Calculated properties

Task: estimate the PET-OMat-S (machine-learned potential) result for Ta6Ge2P [P-62m].
Answer: bulk modulus B 200 GPa

Task: estimate the r2SCAN result for intermetallic AgCu$_3$ [Cmmm].
Answer: λ$_{ep}$ 0.163 and electron MFP at 300 K 32.71 nm

Q: What does GW (G0W0 from r²SCAN) give for 8H-SZn ((11$\bar{2}$0) in-plane biaxial strain of -0.8%)?
A: The theoretical band gap is 3.65 eV.
In experiments on unstrained SZn (8H, P63mc), the band gap is 3.83 eV.

Q: What does r²SCAN+D3(BJ) give for C$_2$SiTiW$_2$ [Cm]?
A: The volume per atom is 12.0 Å³/atom.